Simulation summary

An O atom (bonded to 2 In and 2 Ga; 3.36 Å from the defect) at interstitial H (charge +1; as a hydroxyl; nearest metals Ga at 2.4 Å, In at 2.6 Å, In at 2.8 Å, Zn at 2.9 Å and Ga at 3.1 Å) in amorphous InGaZnO4 (cooled at 270 K/ps) was studied in r²SCAN (remark: not checked against measurements; a learned potential made the glass; without the cell's charged background, about 0.2 eV higher per unit of positive charge; with the core hole its sign may differ), where its O 1s binding energy shift in the initial-state approximation, relative to the O mean in the pristine film equals -0.12 eV and its initial-state ΔBE(O 1s) vs. the same atom without the defect equals 0.06 eV. Within r²SCAN, an O atom (bonded to 1 In and 2 Ga; to 1 In and 3 Ga without the defect; 2.95 Å from the defect) at an O vacancy (charge +2; the missing O was bonded to 1 In and 2 Ga; nearest metals In at 2.1 Å, Ga at 2.2 Å, Ga at 2.3 Å, Ga at 2.7 Å and Ga at 3.2 Å) in amorphous In-Ga-O with In:Ga = 1:1 (remark: not checked against measurements; a learned potential made the glass; includes a lasting rearrangement of the glass; without the cell's charged background, about 0.2 eV higher per unit of positive charge; with the core hole its sign may differ) is found to have an O 1s binding energy shift in the initial-state approximation, relative to the O mean in the pristine film of -0.39 eV and an initial-state ΔBE(O 1s) vs. the same atom without the defect of -0.36 eV. Within r²SCAN, an O atom (bonded to 2 In and 1 Ga; to 3 In and 1 Ga without the defect; 2.30 Å from the defect) at an O vacancy (charge 0; the missing O was bonded to 2 In and 1 Ga; nearest metals Ga at 1.6 Å, In at 1.9 Å, In at 2.6 Å, Zn at 2.7 Å and Zn at 2.9 Å) in amorphous oxide with a metal composition of In:Ga:Zn = 2:1:1 (remark: not checked against measurements; a learned potential made the glass; with the core hole its sign may differ) is found to have an O 1s binding energy shift in the initial-state approximation, relative to the O mean in the pristine film of -0.39 eV and an initial-state ΔBE(O 1s) vs. the same atom without the defect of -0.10 eV. Within r²SCAN, an O atom (neighbours Ga at 1.90 Å (which has 5 O), Ga at 1.94 Å (4 O), Zn at 2.18 Å (4 O), In at 2.25 Å (5 O); 1.91 Å from the defect) at an O vacancy (charge +2; the missing O was bonded to 3 Ga; nearest metals Ga at 1.9 Å, Ga at 1.9 Å, Ga at 2.4 Å, Zn at 2.7 Å and Zn at 3.1 Å) in amorphous In-Ga-Zn oxide (In:Ga:Zn = 1:3:2) (remark: not checked against measurements; a learned potential made the glass; without the cell's charged background, about 0.2 eV higher per unit of positive charge; with the core hole its sign may differ) is found to have an O 1s binding energy shift in the initial-state approximation, relative to the O mean in the pristine film of 0.92 eV and an initial-state ΔBE(O 1s) vs. the same atom without the defect of 1.70 eV. An O atom (bonded to 4 Zn; 2.91 Å from the defect) at an O vacancy holding one H (charge +1; as H on metal; the missing O was bonded to 2 In and 2 Zn; nearest metals Zn at 1.9 Å, In at 2.1 Å, In at 2.9 Å, Zn at 3.1 Å and Ga at 3.1 Å) in amorphous In-Ga-Zn oxide (In:Ga:Zn = 3:1:2) was studied in r²SCAN (remark: not checked against measurements; a learned potential made the glass; without the cell's charged background, about 0.2 eV higher per unit of positive charge; with the core hole its sign may differ), where its O 1s binding energy shift in the initial-state approximation, relative to the O mean in the pristine film equals -0.14 eV and its initial-state ΔBE(O 1s) vs. the same atom without the defect equals -0.11 eV. An O atom (bonded to 3 In and 1 Zn; to 2 In and 1 Zn without the defect; 3.29 Å from the defect) at an O vacancy holding one H (charge +1; as H on metal; the missing O was bonded to 3 In and 1 Zn; nearest metals In at 2.1 Å, In at 2.2 Å, Zn at 2.4 Å, In at 2.8 Å and In at 3.4 Å) in amorphous In-Ga-Zn oxide (In:Ga:Zn = 10:1:1) was studied in r²SCAN (remark: not checked against measurements; a learned potential made the glass; without the cell's charged background, about 0.2 eV higher per unit of positive charge; with the core hole its sign may differ), where its O 1s binding energy shift in the initial-state approximation, relative to the O mean in the pristine film equals -0.36 eV and its initial-state ΔBE(O 1s) vs. the same atom without the defect equals 0.17 eV. An O atom (bonded to 3 Ga; 3.76 Å from the defect) at interstitial H (charge -1; as a hydroxyl; nearest metals Zn at 2.4 Å, Ga at 2.5 Å, Zn at 2.6 Å, Ga at 2.7 Å and Zn at 2.7 Å) in amorphous In-Ga-Zn oxide (In:Ga:Zn = 1:2:1) was studied in r²SCAN (remark: not checked against measurements; a learned potential made the glass; it may ionize in a larger cell; metals trap two of the electrons, and in HSE06 such forms are almost never as stable as charge +1; without the cell's charged background, about 0.2 eV higher per unit of positive charge; with the core hole its sign may differ), where its O 1s binding energy shift in the initial-state approximation, relative to the O mean in the pristine film equals 0.26 eV and its initial-state ΔBE(O 1s) vs. the same atom without the defect equals -0.07 eV. Within r²SCAN, an O atom (bonded to 4 In; 2.86 Å from the defect) at interstitial H (charge -1; as a hydroxyl; nearest metals In at 2.4 Å, In at 2.5 Å, In at 2.6 Å, In at 2.8 Å and In at 3.1 Å) in amorphous-phase In2O3 (remark: not checked against measurements; a learned potential made the glass; the structure isn't a minimum in HSE06; metals trap two of the electrons, and in HSE06 such forms are almost never as stable as charge +1; includes a lasting rearrangement of the glass; without the cell's charged background, about 0.2 eV higher per unit of positive charge; with the core hole its sign may differ) is found to have an O 1s binding energy shift in the initial-state approximation, relative to the O mean in the pristine film of 0.45 eV and an initial-state ΔBE(O 1s) vs. the same atom without the defect of 0.05 eV.